Computed values

Ba3GeO (space group Pm-3m, #221) by MACE-MPA-0 (machine-learned potential) → bulk modulus K 41 GPa
In3B2NAs4 (space group R3m, #160) by MACE-MPA-0 (machine-learned potential) → bulk modulus K 63 GPa